hcp Au (P63/mmc) / DFT-r2SCAN / electronic density of states near the Fermi level (within about 0.4 eV) 0.304 states/eV per atom
Ti2Ge (Fmmm, No. 69) / DFT-PBEsol / electronic density of states near the Fermi level (within about 0.4 eV) 0.903 states/eV per atom / highest Γ-point phonon frequency of the simulation cell 354.6 cm-1
Cu3BiS4 (I-42m, No. 121) / DFT-PBEsol / electronic density of states near the Fermi level (within about 0.4 eV) 0.578 states/eV per atom
NiPt5Rh2 (I4/mmm, No. 139) / DFT-PBEsol / electronic density of states near the Fermi level (within about 0.4 eV) 1.483 states/eV per atom / spin polarisation near the Fermi level -15.35 % / highest Γ-point phonon frequency of the simulation cell 237.2 cm-1 / largest atomic spin magnetic moment 0.902 μB / mixing energy relative to Ni3Rh and Pt3Rh in the Pm-3m structure -19.27 meV atom⁻¹